DFT results

Task: estimate the DFT code and PySCF (periodic CASCI) result for Cr³⁺-doped Cs2KAlBr6 at 1 GPa.
Answer: ²E level 1.648 eV, Stokes shift of ⁴T2 0.272 eV and emission energy 1.065 eV